Simulation summary

Pd2AgAl (P4/mmm, tetragonal) was studied in r2SCAN, where its formation energy per atom equals -0.6 eV per atom.

CaAgIn5 (P4/mmm) was studied in r2SCAN, where its DOS within ~0.2 eV of E_F equals 0.393 states/eV per atom.

Within r2SCAN, TiNb2Al9 (Fmmm, orthorhombic) (at 7.5 GPa) is found to have a lattice constant a of 5.326 Å, a unit-cell parameter b of 8.427 Å, a unit-cell parameter c of 15.97 Å, a ρ_calc of 4.415 g/cm^3, a ⟨d_NN⟩ of 2.652 Å and a minimum distance from Ti to its nearest neighbors of 2.636 Å.

Within HISS, TiVNi6 (Cmmm) is found to have a mean atomic volume of 11 A^3/atom.